Simulation summary

ordered Mg$_{0.5}$Hg$_{0.25}$Cd$_{0.25}$Te in P3m1, with the lattice vectors of Mg$_2$HgZnTe$_4$ / DFT-HSE06 / theoretical E$_g$: 1.54 eV
HfTaZr in P4/nmm / vdW-DF3-opt2 (remark: doubtful: it includes the strain energy of another functional's geometry) / ΔH$_f$: 0.14 eV/atom
C4H4Br2HgN2 in C2/c / r2SCAN+D3(BJ) / bulk elastic modulus: 16 GPa
MgMoN$_2$ in P6$_3$mc / PBEsol+DMFT / theoretical E$_g$: 0.82 eV
TaRhCo4 in F-43m / MACE-MPA-0 (machine-learned potential) (remark: without LO-TO splitting) / highest Γ-point phonon frequency: 301 cm⁻¹
Ru$_4$Cu$_3$Ag$_2$ in Imm2, under 2 GPa / DFT-r2SCAN / lattice constant a: 3.848 Å / lattice parameter b: 8.055 Å / unit-cell parameter c: 7.891 Å / ρ: 11.01 g/cm³ / mean nearest-neighbour (NN) spacing: 2.581 Å / d$_{min}$(Ag–first shell): 2.560 Å
HfIrSi$_5$ in P4/mmm / DFT-HSE06 / electronic density of states near the Fermi level (within about 0.2 eV): 0.396 states/eV per atom
MnFeGe$_2$ in P4/mmm / WC / electronic density of states near the Fermi level (within about 0.2 eV): 0.834 states/eV per atom / mean carrier speed at the Fermi energy: 2.899 10⁵ m/s / spin polarization ratio near the Fermi energy: -35.46 % / maximum local spin moment: 0.659 μ_B
Y$_5$SeP$_4$ in R$\bar{3}$m, with the lattice vectors of Sc$_5$SeP$_4$ / DFT-HSE06 / electronic density of states near the Fermi level (within about 0.2 eV): 0.138 states/eV per atom
B$_5$N$_4$Sb in Imm2 / WC (remark: doubtful: it includes the strain energy of another functional's geometry) / ΔH$_f$: -0.55 eV/atom
C$_6$H$_4$BrNO$_3$ in P2$_1$/c, under 3 GPa / rVV10 / average electron effective mass: 1.46 m_0
Cs$_2$TaOCl$_5$ in I4mm / DFT-r2SCAN / ΔH$_f$: -2.17 eV/atom
HfZr$_2$O$_6$ in P$\bar{3}$m1 / DFT-HSE06 / theoretical E$_g$: 5.06 eV
MnNi6Zn in P-6m2, -3.6% uniaxial strain along [1-100], other dimensions held / DFT-PBEsol / theoretical E$_g$: 0.00 eV
BaHgSi in P6$_3$/mmc / DFT-r2SCAN / ΔH$_f$: -0.48 eV/atom
YCo2Al2 in I4/mmm / MACE-MPA-0 (machine-learned potential) / arithmetic mean of the Voigt and Reuss shear moduli: 46.43 GPa / VRH-averaged elastic modulus E: 122.8 GPa / single-crystal elastic constant C11: 169.4 GPa / single-crystal elastic constant C12: 74.75 GPa / single-crystal elastic constant C13: 93.43 GPa / single-crystal elastic constant C33: 175.8 GPa